Crystal & System & Functional & Remark & Result \\
\hline
a bilayer of ZrSSe (Se-Zr-S from the bottom) on SnS2 in AbC BaC stacking & sites lettered from the bottom, anions in capitals, strained to a common lattice & HSE06 on r2SCAN+rVV10 geometries & not checked against measurements & valence band edge E$_v$ at the zone centre relative to the vacuum above the top surface -6.363 eV; layer-resolved VBM weight (layer 1, numbered bottom to top) 0.00 %; layer-resolved VBM weight (layer 2, numbered bottom to top) 100 %; M-valley conduction band edge E$_c$ relative to the vacuum level on the upper side -5.035 eV; fraction of the CBM state localized on layer 1 from the bottom 15 %; fraction of the CBM state localized on layer 2 from the bottom 85 % \\
bilayer of HfSSe (Se-Hf-S from the bottom) on HfSSe (S-Hf-Se from the bottom) in AbC AcB stacking & registry given bottom first, anions in caps & HSE06 on r2SCAN+rVV10 geometries & not checked against measurements & valence band edge E$_v$ at the zone centre relative to the vacuum above the top surface -6.271 eV; layer-resolved VBM weight (layer 1, numbered bottom to top) 72 %; layer-resolved VBM weight (layer 2, numbered bottom to top) 28 %; M-valley conduction band edge E$_c$ relative to the vacuum level on the upper side -4.801 eV; fraction of the CBM state localized on layer 1 from the bottom 5 %; fraction of the CBM state localized on layer 2 from the bottom 95 % \\
GaSe-prototype AlTe (one layer) over a polar α-In$_2$Se$_3$-prototype In$_2$S$_3$ monolayer & 1×1-on-1×1 cell matching, polar layer strained to fit, polarization pointing away from the AlTe overlayer (GaSe type) on its sixfold side & HSE06 on r2SCAN+rVV10 geometries & not checked against measurements & energy of the top of the valence band measured from the vacuum level on the upper side, at 0.27 of the distance from Γ to K -5.656 eV; layer-resolved VBM weight (layer 1, numbered bottom to top) 10 %; layer-resolved VBM weight (layer 2, numbered bottom to top) 90 %; energy of the conduction band bottom at the zone centre with the top-side vacuum level set to zero -5.495 eV; fraction of the CBM state localized on layer 1 from the bottom 66 %; fraction of the CBM state localized on layer 2 from the bottom 34 % \\
bilayer of GaSe-type GaInTe2 (Te-In-Ga-Te from the bottom) on GaSe-type GaInTe2 (Te-Ga-In-Te from the bottom) in AbbA BccB stacking & registry given bottom first, anions in caps & optB86b-vdW & not checked against measurements & E$_v$ vs. top-surface vacuum level -5.125 eV; conduction band edge E$_c$ relative to the vacuum level on the upper side -4.261 eV \\
AbBcA BaCcB-stacked bilayer Al$_2$Te$_3$ (α-In$_2$Se$_3$ structure) with the tetrahedral sides facing outward & registry given bottom first, anions in caps & optB86b-vdW & not checked against measurements & E$_v$ vs. top-surface vacuum level -4.329 eV; conduction band edge E$_c$ relative to the vacuum level on the upper side -3.570 eV \\
AbC/BcA-stacked PtSSe over ZrS$_2$ (S, Pt and Se planes from the bottom up) & stacking notation starts at the bottom, capitals mark anions, common in-plane lattice imposed on the layers & r2SCAN+rVV10 & not checked against measurements & energy of the top of the valence band measured from the vacuum level on the upper side, at 0.25 of the distance from Γ to K -5.719 eV; layer-resolved VBM weight (layer 1, numbered bottom to top) 18 %; layer-resolved VBM weight (layer 2, numbered bottom to top) 82 %; M-valley conduction band edge E$_c$ relative to the vacuum level on the upper side -4.621 eV; fraction of the CBM state localized on layer 1 from the bottom 99 %; fraction of the CBM state localized on layer 2 from the bottom 1 % \\
bilayer of α-In2Se3-type Al2Se3 (fourfold side down) in AbBcA CaAbC stacking & registry given bottom first, anions in caps & rev-vdW-DF2 & not checked against measurements; rough, as the gap is nearly or fully closed & E$_v$ vs. top-surface vacuum level -6.632 eV; conduction band edge E$_c$ relative to the vacuum level on the upper side -6.549 eV \\
an SnS-type monolayer of SnSiSeTe (Si and Te above, Sn and Se below) & relaxed from a polar start & PBEsol with spin-orbit coupling & not checked against measurements; another form is lower than the polar one & valence band maximum relative to the vacuum above, at 0.80 of the way from Γ to X -4.088 eV; conduction band minimum relative to the vacuum above (at 0.11 of the way from Y to S) -3.854 eV \\
a bilayer of GaSe-type Ga2SSe (S-Ga-Ga-Se from the bottom) on GaS in AbbA CaaC stacking & sites lettered from the bottom, anions in capitals, strained to a common lattice & LDA & not checked against measurements & E$_v$ vs. top-surface vacuum level -5.786 eV; conduction band edge E$_c$ relative to the vacuum level on the upper side -3.879 eV \\
PtSSe monolayer on a GaS monolayer in AbbA CbA stacking, with PtSSe ordered Se-Pt-S from the bottom & stacking notation starts at the bottom, capitals mark anions, common in-plane lattice imposed on the layers & LDA & not checked against measurements & E$_v$ vs. top-surface vacuum level -6.463 eV; conduction band edge E$_c$ relative to the vacuum level on the upper side -4.945 eV \\
parallel bilayer of Bi2Se3 in AbCaB AbCaB stacking & registry given bottom first, anions in caps & LDA & not checked against measurements & E$_v$ vs. top-surface vacuum level -5.751 eV; conduction band edge E$_c$ relative to the vacuum level on the upper side -5.288 eV \\
MoSe$_2$, 5 layers, AbA CaC AbA BcB CaC stacking & registry given bottom first, anions in caps & r2SCAN+rVV10 & not checked against measurements & valence band edge E$_v$ at the zone centre relative to the vacuum above the top surface -5.302 eV; layer-resolved VBM weight (layer 1, numbered bottom to top) 1 %; layer-resolved VBM weight (layer 2, numbered bottom to top) 8 %; layer-resolved VBM weight (layer 3, numbered bottom to top) 28 %; layer-resolved VBM weight (layer 4, numbered bottom to top) 46 %; layer-resolved VBM weight (layer 5, numbered bottom to top) 17 % \\
an antiparallel bilayer of MgCl2 on SnS2 in AbC AcB stacking & sites lettered from the bottom, anions in capitals, strained to a common lattice & HSE06 on r2SCAN+rVV10 geometries & not checked against measurements & valence band maximum at 0.28 of the way from Γ to M relative to the upper vacuum level -7.315 eV; layer-resolved VBM weight (layer 1, numbered bottom to top) 100 %; layer-resolved VBM weight (layer 2, numbered bottom to top) 0.00 %; M-valley conduction band edge E$_c$ relative to the vacuum level on the upper side -4.851 eV; fraction of the CBM state localized on layer 1 from the bottom 99 %; fraction of the CBM state localized on layer 2 from the bottom 1 % \\
parallel bilayer of CdI2-type ZnBr2 on GaSe in AbbA BcA stacking & stacking notation starts at the bottom, capitals mark anions, common in-plane lattice imposed on the layers & r2SCAN+rVV10 & not checked against measurements & energy of the top of the valence band measured from the vacuum level on the upper side, at 0.21 of the distance from Γ to K -5.968 eV; layer-resolved VBM weight (layer 1, numbered bottom to top) 96 %; layer-resolved VBM weight (layer 2, numbered bottom to top) 4 %; M-valley conduction band edge E$_c$ relative to the vacuum level on the upper side -3.527 eV; fraction of the CBM state localized on layer 1 from the bottom 52 %; fraction of the CBM state localized on layer 2 from the bottom 48 % \\
6-layer MoS$_2$ slab with layer registry AbA BcB CaC AbA CaC BcB, anions in capitals & registry given bottom first, anions in caps & rev-vdW-DF2 with spin-orbit coupling & not checked against measurements & valence band edge E$_v$ at the zone centre relative to the vacuum above the top surface -5.430 eV; layer-resolved VBM weight (layer 1, numbered bottom to top) 1 %; layer-resolved VBM weight (layer 2, numbered bottom to top) 6 %; layer-resolved VBM weight (layer 3, numbered bottom to top) 26 %; layer-resolved VBM weight (layer 4, numbered bottom to top) 42 %; layer-resolved VBM weight (layer 5, numbered bottom to top) 22 % \\
bilayer of BiTeCl (Te-Bi-Cl from the bottom) on BiTeCl (Cl-Bi-Te from the bottom) in AcB CaB stacking & registry given bottom first, anions in caps & r2SCAN+rVV10 & not checked against measurements & valence band edge E$_v$ at the zone centre relative to the vacuum above the top surface -6.650 eV; layer-resolved VBM weight (layer 1, numbered bottom to top) 50 %; layer-resolved VBM weight (layer 2, numbered bottom to top) 50 %; energy of the conduction band bottom at the zone centre with the top-side vacuum level set to zero -5.044 eV; fraction of the CBM state localized on layer 1 from the bottom 54 %; fraction of the CBM state localized on layer 2 from the bottom 46 % \\
SnS-type monolayer of Sn$_2$STe (Sn and S above, Sn and Te below) & relaxed from a polar initial structure & LDA & not checked against measurements & E$_v$ vs. top-surface vacuum level -4.232 eV; conduction band edge E$_c$ relative to the vacuum level on the upper side -3.624 eV \\
untwisted (0°) bilayer of MgBr$_2$ atop SnSe$_2$ with the bottom-to-top stacking sequence AbC BcA & stacking notation starts at the bottom, capitals mark anions, common in-plane lattice imposed on the layers & rev-vdW-DF2 & not checked against measurements & E$_v$ vs. top-surface vacuum level -6.033 eV; conduction band edge E$_c$ relative to the vacuum level on the upper side -5.356 eV \\
a bilayer of SnSSe (Se-Sn-S from the bottom) on GaSe in AbbA CbA stacking & sites lettered from the bottom, anions in capitals, strained to a common lattice & optB86b-vdW & not checked against measurements & E$_v$ vs. top-surface vacuum level -6.234 eV; conduction band edge E$_c$ relative to the vacuum level on the upper side -5.600 eV \\
single-layer TiOBr$_2$ with the NbOI$_2$-type structure & relaxed from a polar initial structure & HSE06 on r2SCAN+rVV10 geometries & not checked against measurements & valence band edge E$_v$ at the zone centre relative to the vacuum above the top surface -7.543 eV; energy of the conduction band bottom at the zone centre with the top-side vacuum level set to zero -4.940 eV \\
bilayer of MoSiGeN4 (N-Si-N-Mo-N-Ge-N from the bottom) on MoSiGeN4 (N-Ge-N-Mo-N-Si-N from the bottom) in AbBcBbA CbBaBbC stacking & registry given bottom first, anions in caps & optB86b-vdW & not checked against measurements & E$_v$ vs. top-surface vacuum level -5.877 eV; conduction band edge E$_c$ relative to the vacuum level on the upper side -4.540 eV \\
an antiparallel bilayer of MgCl2 on PtS2 in AbC AcB stacking & sites lettered from the bottom, anions in capitals, strained to a common lattice & rev-vdW-DF2 with spin-orbit coupling & not checked against measurements & energy of the top of the valence band measured from the vacuum level on the upper side, at 0.33 of the distance from Γ to K -6.252 eV; layer-resolved VBM weight (layer 1, numbered bottom to top) 96 %; layer-resolved VBM weight (layer 2, numbered bottom to top) 4 %; energy of the conduction band bottom at 0.46 of the Γ-to-M distance, measured from the vacuum level above -4.605 eV; fraction of the CBM state localized on layer 1 from the bottom 99 %; fraction of the CBM state localized on layer 2 from the bottom 1 % \\
AbBcA BaCcB-stacked bilayer In$_2$S$_3$ (α-In$_2$Se$_3$ structure) with the tetrahedral sides facing outward & under +2% biaxial strain, stacking listed bottom to top, anions in uppercase & optB86b-vdW & not checked against measurements & E$_v$ vs. top-surface vacuum level -5.566 eV; conduction band edge E$_c$ relative to the vacuum level on the upper side -4.859 eV \\
α-In$_2$Se$_3$-type AlInSeTe$_2$ monolayer, atomic planes Te/Al/Se/In/Te from bottom to top & reversed form, fourfold metal above, in the cell of the polar form with fourfold metal below & PBEsol with spin-orbit coupling & not checked against measurements & valence band edge E$_v$ at the zone centre relative to the vacuum above the top surface -4.509 eV; M-valley conduction band edge E$_c$ relative to the vacuum level on the upper side -3.556 eV \\